DFT results

* HfZrCSe (#160), +2.4% biaxial strain parallel to (0001), zero out-of-plane strain: DFT (PBEsol) avg. NN distance r_NN 2.447 Å, shortest Se–neighbor distance in the first coordination shell 2.805 Å, longest Se–neighbour distance in the first coordination sphere 2.843 Å
* antimony tritelluride (Sb2Te3), freestanding sheet, uniaxially strained in-plane by +4%, normal to a shortest lattice vector, remaining dimensions unchanged: DFT-LDA computed band gap E_g 0.68 eV